First-principles data

formula, symmetry, case, method, volume [Å³/atom]
K2CdSnS4, "I-4, #82", -, r2SCAN+D3(BJ)-ATM, 28.1
scandium digermanide, "Cmcm, #63", (001) plane strained biaxially by +1%, r2SCAN+D3(BJ), 18.3